| compound | case | method | remark | energy of the segregated solute minus that of the solute on a substitutional site in bulk W [eV] |
|---|---|---|---|---|
| P solute at the Σ5(310)[001] STGB in bcc W | preferred interstitial site, areal solute density 1/0.79 nm⁻² | DFT (r2SCAN) | this method missed its lab check | -2.84 |